O vacancy with added N near the amorphous HfO2/amorphous SiO2 interface (a-SiO2 side of interface 1, d = 1.5 Å) was studied in TASK (remark: one site in one model; the same calculation in HSE06 missed its lab check), where its transition level above valence band of amorphous HfO2 (+1/-1) equals 1.07 eV.

Within HISS, interstitial O near the interface of amorphous HfO2 on amorphous Al2O3 (0.9 Å into the amorphous HfO2 from interface 1, bonded to 1 Hf + 1 O at charge +2, bonded to 2 Al + 1 Hf at charge -2) (remark: one site in one model; a metastable level in HSE06; includes a wider rearrangement of the stack; not converged with the cell's size; its depth differs with its charge; the same calculation in HSE06 missed its lab check) is found to have a transition level above valence band of amorphous HfO2 (+1/-2) of 2.15 eV and a transition level above valence band of amorphous HfO2 (0/-1) of 2.65 eV.